Simulation summary

Crystal	System	Method	Remark	Core-level W 4f7/2 binding energy (from the Fermi level, calibrated to one measured line) [eV]	Core-level W 4f7/2 binding-energy shift (relative to the substrate's own line) [eV]
clean W(110) surface	surface W atom (bonded to H and 10 W, and to C and Si of the adsorbate; 0.1 Å above the adsorbate-free surface's top heavy atom; one of 2 alike) beside the adsorbed product of the step SiMe3(NMe2) → SiMe3* + NMe2*, adsorbate coverage of 0.88 per nm²	RPBE ΔSCF on r²SCAN+rVV10 geometries	its lab check passed, but had no case like this; the product may have lower forms	31.32	-0.07